First-principles data

Sn4Ir3RhCa2 (C222, No. 21), As_Sn (site 2 of 3), 1 in 12 by DFT (LDA) -> density of states N(E) averaged over approximately E_F ± 0.4 eV 0.507 states/eV per atom
SnInNi6 (P4/mmm, No. 123) by DFT-r2SCAN -> density of states N(E) averaged over approximately E_F ± 0.4 eV 0.700 states/eV per atom, spin polarization near the Fermi level -41.83 %, highest spin magnetic moment among all atomic sites 0.305 Bohr magnetons
Ga6Cu6Y (C2/m, No. 12), Hg_Ga (site 3 of 3), 1 in 12 by DFT-r2SCAN -> density of states N(E) averaged over approximately E_F ± 0.4 eV 0.249 states/eV per atom
MnCo2Ge (Fm-3m), Al substituting for Mn, 12.5% Al by OFR2 -> density of states N(E) averaged over approximately E_F ± 0.4 eV 0.346 states/eV per atom, spin polarization near the Fermi level 80.68 %, net spin magnetic moment per cell 36.02 Bohr magnetons, highest spin magnetic moment among all atomic sites 3.125 Bohr magnetons
Nb2Ti5HfN8 (I4/mmm, No. 139), neutral V_Nb, 32-atom cell by N12 -> density of states N(E) averaged over approximately E_F ± 0.4 eV 0.434 states/eV per atom
Ti4RuNi3 (P4/mmm) by AM05 -> density of states N(E) averaged over approximately E_F ± 0.4 eV 1.218 states/eV per atom
Ti2Si (I4/mcm, No. 140) by TPSS -> density of states N(E) averaged over approximately E_F ± 0.4 eV 0.637 states/eV per atom
Sn3In3Ni5Rh (Pmm2, No. 25) by DFT-PBEsol -> density of states N(E) averaged over approximately E_F ± 0.4 eV 0.499 states/eV per atom